First-principles data

Compound	Space group	Functional	Result
Ti2V4Si3C3	C2/c	r²SCAN	reflectance (450 nm) 42 %; reflectance (550 nm) 48 %; reflectance (633 nm) 47 %; reflectance (650 nm) 47 %
Ce(SH)2Cl	P2_1/m	r²SCAN	electrons per atom (filled shells, Ce 5d) 1.6; electrons per atom (filled shells, Ce 4f) 1.2; band centre from the valence band top (filled shells, Ce 4f) -0.20 eV; electrons per atom (filled shells, H 1s) 0.5; band centre from the valence band top (filled shells, H 1s) -5.80 eV; electrons per atom (filled shells, S 3p) 4.6
UO2Cl	Cmcm	r²SCAN+rVV10	mean electron mass 17.00 m_e
SrBiAs	P2_1/m	r²SCAN+rVV10	elastic constant (C46) 0.5 GPa
Sc2InN	R-3m	r²SCAN	mean Bader basin volume (Sc) 11.0 Å³; mean Bader basin volume (In) 31.3 Å³; mean Bader basin volume (N) 15.1 Å³
SrHgAs2O7	P-1	r²SCAN	electrons per atom (filled shells, Hg 5d) 9.9; band centre from the valence band top (filled shells, Hg 5d) -4.64 eV; electrons per atom (filled shells, As 4s) 0.5; band centre from the valence band top (filled shells, As 4s) -8.73 eV; electrons per atom (filled shells, As 4p) 1.2; band centre from the valence band top (filled shells, As 4p) -4.87 eV
Ca2MnPd3Sb4	P-4m2	r²SCAN	sizes of spin moments (with spin-orbit coupling, Mn) 4.05 μB; net spin moment (with spin-orbit coupling) 3.95 μB per formula unit
BaTaO3	Pm-3m	r²SCAN	plasma frequency 4.89 eV; rms Fermi velocity 7.36 ×10⁵ m/s; resistivity times mean free path 15.1 ×10⁻¹⁶ Ω m²